Simulation summary

gas-phase reaction Mo(CO)6 → Mo(CO)5 + CO / r2SCAN-D4//PBE0-D3(BJ) (remark: the same calculation in ωB97M-V missed its lab check) / 298 K enthalpy of reaction 170.4 kJ mol⁻¹
reaction RuO4* → RuO3* + O* on Al-terminated RuAl(100) precovered with 2.8 CH3 per nm², 1.07 nm² surface supercell / harmonic transition-state theory on optB88-vdW//rev-vdW-DF2 (remark: the same calculation in rev-vdW-DF2 missed its lab check on clean surfaces' barriers; the barrier may be too high, as the path starts above the reactants' lowest state; may be too fast, as any rise to the separated fragments isn't counted) / log10 of the reactive sticking coefficient at 300 °C, neglecting site blocking by the layer 0.0
freestanding (001)-oriented tetragonal HfO$_2$ (P42/nmc) thin film with a thickness of 6 cation layers, indices referred to a 3.6 × 3.6 × 5.2 Å cell, 1 O adsorbed as peroxide per 25 Å² surface cell on each side / r2SCAN+rVV10 (remark: not checked against measurements; only metastable; rough) / triplet–singlet energy difference (positive when the singlet is lower) 3.8 eV
reaction Al(CH3CH(CH2)CH3)3* → Al(CH3CH(CH2)CH3)2* + CH3CH(CH2)CH3* on Al-terminated γ-TiAl(110) / RPBE//rev-vdW-DF2 (remark: this method puts whole depositions too far uphill) / reaction energy for separately adsorbed reactants and products -0.57 eV
Zn+Si co-substituted rocksalt GaN (cation-site fractions: 12.5% Zn, 12.5% Si), fully relaxed Ga$_{36}$Zn$_6$Si$_6$N$_{48}$ supercell, one special quasi-random structure / DFT-PBEsol (remark: the same calculation in r2SCAN+rVV10 missed its lab check) / relative energy with respect to the wurtzite phase 777.8 meV per formula unit
amorphous WO$_3$ with an OH density of 4.1 nm⁻², as a model of native W oxide, reaction O-H* + MoO2(acac)2 → O-MoO(OH)(acac)2* (MoO2(acac)2 = bis(acetylacetonato)dioxomolybdenum), 1.46 nm² surface unit cell / HSE06-D3(BJ)//r2SCAN+rVV10 (remark: r2SCAN+rVV10 missed its lab check on barriers; a lower path may exist; one patch of a glass that a learned potential made) / E$_a$ from the adsorbed state 0.78 eV / transition-state energy relative to the separated reactants -0.71 eV
the 180° domain wall on (10-10) in wurtzite GaN, the zigzag inversion boundary IDB*, at -2% biaxial strain across the polar axis / r2SCAN+rVV10 (remark: not checked against measurements; small changes of the gap are unreliable) / theoretical energy gap (of a single domain, on the supercell's k-mesh) 2.44 eV / theoretical energy gap (with the walls, on the supercell's k-mesh) 2.51 eV / VBM position relative to the single-domain VBM -0.02 eV / CBO relative to a single domain 0.05 eV
bare W(110) surface, reaction MoCp2H2 → C10H11Mo* + H* (by C-H scission; MoCp2H2 = bis(cyclopentadienyl)dihydridomolybdenum) at a full inhibitor layer of (dimethylamino)trimethylsilane (bound by SiMe3(NMe2) → SiC5H14N* + ½ H2; 2.0 per nm²), supercell area 1.48 nm², p$_{gas}$ = 10 Pa / transition-state theory on optB88-vdW//r2SCAN+rVV10 (remark: not checked against measurements; from a constrained structure, not a true saddle; other bonds change too; the inhibitors move aside, over an unknown barrier; the top may be a constrained point on the way into the layer; with estimated vibrations) / log10 of the rate constant from the adsorbed state in s⁻¹ at 250 °C -10.2
bare amorphous Al2O3, O atom (bonded to 2 H, and to Al of the surface; donating an H bond to O) of intact adsorbed H2O, coverage 0.90 per nm² / PBEsol ΔSCF on r2SCAN+rVV10 geometries (remark: not checked against measurements; one small patch, and a learned potential made the glass; at best metastable, as a reacted form is lower) / oxygen 1s core-electron binding energy shift (ΔCEBE) from O bonded to 2 H in gaseous H$_2$O -0.01 eV
SiI$_2$* on Ni/Si-terminated NiSi(111) / r2SCAN+rVV10//rev-vdW-DF2 (remark: the same calculation in rev-vdW-DF2 missed its lab check on binding energies; the surface itself rearranges; a bond is so stretched that an adsorbate may be little more than its pieces; some starts fell apart, so it may be short-lived) / G$_{ads}$ (harmonic), 10 Pa, 200 °C -1.96 eV / G$_{ads}$ (harmonic), 10 Pa, 300 °C -1.69 eV / G$_{ads}$ (harmonic), 10 Pa, 400 °C -1.42 eV
an O vacancy in amorphous In2O3, 180-atom sample no. 2 / HISS (remark: a learned potential made the glass; not checked against measurements) / +2/0 transition level depth below the conduction band edge, from the global-minimum site of each charge state -0.29 eV
thermal ALD cycle Co$_2$(CO)$_8$ / purge / NH$_3$ / purge for Co on Co(0001), doses: 10 Pa for 2 s then 100 Pa for 10 s, with 5 s purges / a mean-field microkinetic model on optB88-vdW//rev-vdW-DF2 (worse than guessing on published processes) (remark: this model missed its lab check; the model has no sink for the precursor's carbon, so any that stays limits growth; unlimited, CVD-like growth from an endless supply of gas, with solid C favoured) / net per-cycle Co growth at 200 °C 46000 atoms/nm²